Na2PdH5 [P4/mmm] by r2SCAN with the coupling to phonons => r2SCAN Sommerfeld coefficient 1.46 mJ/(mol K²)
cubic MgLa2GeO6 [Fm-3m] by r2SCAN meta-GGA => density 6.76 g/cm3, energy above the convex hull of competing phases 29 meV per atom, E_coh per atom 6.14 eV/atom
tetragonal TcHfH [P4/mmm] by DFT (PBEsol) => E_f -0.38 eV/atom
Ga2AlN3 [Pmn21] by HSE06 hybrid DFT => average volume per atom 11.0 Å³/atom
trigonal Ag2Sb4Te3 [P-3m1] by r2SCAN, from the optical spectrum => intraband plasma frequency 5.51 eV
Ho2CuSb4 [Pccm] by r2SCAN+rVV10 (remark: 4f levels left out) => theoretical E_gap 0.00 eV
rhombohedral Cu2NaS2 [R-3m] by r2SCAN+rVV10 => density 4.13 g/cm3, energy above the convex hull of competing phases 34 meV per atom, E_coh per atom 3.72 eV/atom, D(E_F) 0.51 per eV per atom
Lu2MgSe4 [Fd-3m] by r2SCAN+rVV10 => magnetic moment 0.00 μB/atom
LiPaN2 [R-3m] by r2SCAN meta-GGA => ε(0) 29.1
tetragonal TiGePo [P4/nmm] by r2SCAN+rVV10 => magnetic moment 0.00 μB/atom
BiScO4 [Cmmm] by r2SCAN meta-GGA => mean sound velocity (Debye average) 3.69 km/s, longitudinal sound velocity along the fastest direction 7.59 km/s, minimum sound velocity over all directions 2.10 km/s, longitudinal acoustic impedance of the polycrystalline aggregate 43.1 MRayl, amorphous limit of the lattice thermal conductivity at room temperature from the Cahill model 1.12 W/(m·K)
tetragonal Ni2CaB2N [I4/mmm] by r2SCAN meta-GGA => minimum over directions of the r2SCAN phonon-limited resistivity ρ at room temperature 24.31 μΩ·cm, r2SCAN electrical resistivity anisotropy ratio (max/min) 1.29, ρ_ph(77 K) from Ziman's formula with r2SCAN 2.01 μΩ·cm, phonon-limited (1/ρ)(dρ/dT) at room temperature 0.46 % per K, electron transport lifetime τ_tr at room temperature (Drude model, r2SCAN) 8.2 fs, r2SCAN plasma frequency 4.77 eV
Ba2CaPbF8 [P4/mmm] by HSE06 hybrid DFT => theoretical minimum direct energy gap 6.54 eV
orthorhombic Sn2SeS [Pmc2_1] by HSE06 hybrid DFT => average volume per atom 26.7 Å³/atom
Be(OH)2 [P212121] by r2SCAN meta-GGA => theoretical E_gap 6.21 eV
orthorhombic InOHF2 [Pnma] by r2SCAN+rVV10 => E_f -2.18 eV/atom